Within r²SCAN, the Σ3 (110) twist grain boundary in fcc Au is found to have a radius of the largest interstitial hole, to the nearest nucleus of 2.22 Å.